DFT results

Formula	Space group	System	Functional	Remark	Result
ZnInON	Pca21	-	the study of doping limits (r²SCAN, against HSE06's band edges)	-	EC − EF at the n-type doping limit -1.09 eV; p-type dopability limit above the valence band edge 1.41 eV; minimum of the electron and hole doping limits -1.09 eV
YNbGe (yttrium niobium germanide)	P4/nmm	-	r²SCAN+rVV10, for its lowest face	-	surface energy 1.14 J/m^2; work function 2.45 eV
K4Au7Ge2 (potassium gold germanide)	R-3m	-	DFT (r2SCAN)	-	shear modulus 13 GPa; Young's modulus 36 GPa
Cu8TiSn3S12 (copper titanium tin sulfide)	P1	-	hybrid DFT (HSE06)	-	ρ_calc 4.49 g cm⁻³; ΔE vs. competing phases 19 meV/atom
Cu8V7WO32	P1	-	r²SCAN+U+rVV10	-	shear modulus 43 GPa; Young's modulus 113 GPa
Th6MnTl2 intermetallic	P-62m	-	DFT (r2SCAN)	-	V/N 29 Å³ per atom
SrBe2N2 (strontium beryllium nitride)	I4/mcm	-	DFT (r2SCAN)	-	ρ_calc 3.74 g cm⁻³; ΔE vs. competing phases -124 meV/atom; cohesive energy of the solid 5.01 eV/atom
Bi2O9Si3	P63/m	neutral O monovacancy	DFT (r2SCAN)	-	change in total supercell magnetisation on introducing a vacancy 0.00 Bohr magnetons
body-centered cubic vanadium	-	-	r²SCAN+rVV10	-	ΔHf 0.0 eV/atom
melilite-type Ba2Ge2O7Zn	-	-	r²SCAN+rVV10	-	ΔHf -2.4 eV/atom
Zn2TeSe	R3m	-	DFT (r2SCAN)	-	shallow-donor binding energy in the hydrogenic effective-mass approximation 17.1 meV; effective donor Bohr radius aD 40.8 Å; static permittivity εs in the screened Coulomb potential of a point charge 10.3
Bi8Se3 (bismuth selenide)	R-3m	-	r²SCAN+rVV10	-	ρ_calc 8.87 g cm⁻³; ΔE vs. competing phases 7 meV/atom; cohesive energy of the solid 2.76 eV/atom; DOS(EF) 0.06 per eV per atom
chalcopyrite silver aluminum selenide	I-42d	Ag self-interstitial	a hydrogen-like model (on r²SCAN's band mass)	a hydrogen-like estimate	DD-RSH-CAM donor ionization energy 0.03 eV; distance of the deepest charge transition level from the closer band edge, calculated with DD-RSH-CAM 0.03 eV
Hf3Co8Cu intermetallic	Cmcm	-	DFT (r2SCAN)	-	V/N 13 Å³ per atom
Ti3Mn2Rh intermetallic	P-3m1	-	DFT (r2SCAN)	-	V/N 14 Å³ per atom
BaMgTe2 (barium magnesium telluride)	Pnma	-	DFT (r2SCAN)	-	bulk modulus B 27 GPa